DFT results

Formula & Space group & System & Method & Remark & Result \\
\hline
copper & Fm-3m, No. 225 & brittle cleavage parallel to the (100) crystallographic plane, cut across the 1.79 Å interlayer gap & r2SCAN+rVV10 on r2SCAN geometries & not checked against measurements & relaxed W_sep (1×1 cell, total for the two surfaces) 4.08 J/m^2; rigid W_sep (both faces together, unrelaxed) 4.12 J/m^2; rigid-block cohesive strength estimated at the separation of maximum traction in r2SCAN 25.3 GPa \\
MoSe2 (3 layers, stacked AbA BcB CaC) & - & anion positions in capital letters, lowest atomic plane first & rev-vdW-DF2 with spin-orbit coupling & not checked against measurements & vacuum-aligned VBM at Γ (upper-side vacuum) -5.302 eV; share of the VBM partial charge density in layer 1 from the bottom 14 %; share of the VBM partial charge density in layer 2 from the bottom 58 %; share of the VBM partial charge density in layer 3 from the bottom 28 %; E_CBM(0.56 Γ→K) − E_vac (top side) -4.314 eV; projected weight of the lowest-energy conduction band state on layer 1 from the bottom 38 % \\
gas-phase reaction Ga(hfac)3 → Ga(hfac)2 + hfac & - & hfac: hexafluoroacetylacetonato & ωB97M(2)//PBE0-D3(BJ) & not checked against measurements & bond dissociation energy at 298 K (as an enthalpy) 405.1 kJ mol⁻¹ \\
fluorinated wurtzite ZnO (10-10) surface with an F coverage of 11.9 nm⁻² & - & reaction Zn* + 2 F* + Al(CH3)3(g) → Zn vacancy + ZnF(CH3)(g) + AlF(CH3)2(g) at a top Zn atom (originally bonded to 4 F and 1 O), 1.34 nm² supercell & rev-vdW-DF2//r2SCAN+rVV10 & r2SCAN+rVV10 missed its lab check on which materials etch; the surface is metastable, as it has a lower form & energy of the overall reaction per atom removed 0.66 eV \\
bare MgO(100) & - & recoil ejection of O from the surface, kick along the outward normal to the O atom, which has 5 O-Mg bonds to the surface and is outermost, 1.41 nm² cell at 0 K & RPBE on r2SCAN geometries & not checked against measurements & rigid dissociation energy for loss of neutral O (no atoms relaxed) 8.68 eV \\
amorphous indium gallium zinc oxide with an atomic ratio of In:Ga:Zn = 5:1:6 & - & In atom (bonded to 6 O at 2.12 to 2.29 Å), defect-free, melt-quenched sample 4 & r2SCAN with semicore states & such values missed their lab check, which had only other elements; a learned potential made the glass; the sign means little, as η is near 1 & indium-115 quadrupolar coupling C_Q 107 MHz \\
a-InGaZnO4 & - & O atom (bonded to 1 In, 1 Ga and 2 Zn; 3.44 Å from the defect) at an O vacancy holding one H (charge -1; as H on metal; the missing O was bonded to 1 In, 1 Ga and 1 Zn; nearest metals Ga at 1.8 Å, Zn at 2.1 Å, In at 2.6 Å, Zn at 2.7 Å and Zn at 3.3 Å) & DFT (r2SCAN) & such values missed their lab check; a learned potential made the glass; it may ionize in a larger cell; metals trap two of the electrons, and in HSE06 such forms are almost never as stable as charge +1; includes a lasting rearrangement of the glass & nuclear quadrupole coupling constant C_Q of ¹⁷O -1.11 MHz; quadrupole asymmetry parameter η 0.55 \\
the gas-phase reaction CH3CH(CH3)NCHCH3 → CH3CHCH2 + CH3CHNH & - & - & r2SCAN-D4//PBE0-D3(BJ) & the same calculation in ωB97M-V missed its lab check on main-group barriers & single-step activation enthalpy at 298 K 249.6 kJ mol⁻¹ \\
monoclinic HfO2 & P21/c & Au on Hf's site, charge -2, spin 1/2, about C1 symmetry, nucleus: O with 4 Hf at 2.10 to 2.29 Å, 4.47 Å from the atom with the most spin & r2SCAN on HSE06 geometries & in a test radical the isotropic part was over 25% off the all-electron value & ¹⁷O A_iso -6.63 MHz; anisotropic ¹⁷O hyperfine coupling constant b (A∥ = a + 2b) -1.99 MHz \\
Al substituting for Sc at the coincidence interface of Al3Sc(111) with Ta-terminated WC-type TaN(0001) & - & interface supercell with 1:4 surface cells, twist 0°, TaN strain components -1.6% and -1.6%, 1 antisite atom per 0.87 nm² & DFT-PBEsol & the same calculation in r2SCAN missed its lab check; an idealized interface, with no sites tried inside the TaN; the conductor would break within itself first & work-of-separation change per antisite atom, Rice–Wang, Al3Sc fracture surface (embrittling if negative) -0.01 eV \\
Zr2Al4C5 & R-3m, No. 166 & cell and coordinates from the r²SCAN meta-GGA & r2SCAN + Boltzmann transport with a constant relaxation time & this method missed its lab check on Hall coefficients for a constant mean free path; so anisotropic that a polycrystal's value can lie far from the mean & ordinary Hall coefficient R0 at 295 K in a weak field parallel to a (negative for electron-like carriers) 9.17 ×10⁻¹⁰ m³/C; ordinary part of the weak-field Hall coefficient at 295 K for H//c (RH < 0 if electron-like) -8.78 ×10⁻¹⁰ m³/C; ordinary Hall coefficient R0 in the weak-field limit at 295 K, averaged over directions (negative for electron-like carriers) 3.18 ×10⁻¹⁰ m³/C \\
YCuSb2 & P4/nmm, No. 129 & cell and coordinates from the r²SCAN meta-GGA & r2SCAN + SOC + Boltzmann transport with a constant mean free path & not checked against measurements & transverse orbital magnetoresistance ratio averaged over three axes for field times mean free path of 100 T nm 2.1 %; transverse orbital magnetoresistance ratio averaged over three axes for field times mean free path of 1000 T nm 61 %; orbital LMR at B × MFP = 100 T nm (mean of three axes) 1.3 %; orbital LMR at B × MFP = 1000 T nm (mean of three axes) 28 % \\